compound & symmetry & case & theory & remark & result \\
\hline
Pd₆CuAu₂Zn₃ intermetallic & Cmmm, orthorhombic & under an applied pressure of 5 GPa & GGA-PBEsol & - & atomic volume 14 Å³ per atom \\
SnGeSi₄ & P3m1, trigonal & - & GGA-PBEsol & - & lowest ω_opt(Γ) (< 0 if imaginary) 38.76 1/cm \\
Rb₃AuCl₂ (rubidium gold chloride) & Immm, orthorhombic & - & r²SCAN & - & lowest ω_opt(Γ) (< 0 if imaginary) 39.28 1/cm \\
NbCu5 & F-43m & at 6 GPa & GGA-PBEsol & - & mean density of states in a window of roughly ±0.2 eV centred on E_F 0.458 states/eV per atom \\
ZrSHCl & R3m & +2.4% uniaxial strain along [1-100], other dimensions held & r2SCAN+D3(BJ) & without LO-TO splitting & top zone-centre optical mode 1317 1/cm \\
SrZn₂F₆ (strontium zinc fluoride) & P3̄1m, trigonal & - & GGA-PBEsol & - & elastic stiffness constant C33 84.16 GPa; elastic stiffness constant C44 36.35 GPa; ν_H 0.342; longitudinal wave velocity of the polycrystalline aggregate 4.962 km s⁻¹; v_t (polycrystal) 2.433 km s⁻¹; elastic Debye temperature θ_D 336.7 K \\
Sc₂ZnO₄ (scandium zinc oxide) & R3m, rhombohedral & - & rigid-ion Morse (force field) & without LO-TO splitting & top zone-centre optical mode 882 1/cm \\
CaLaZnTaO₆ & Cm, monoclinic & - & GGA-PBEsol & doubtful & electron effective mass 1.32 m0 \\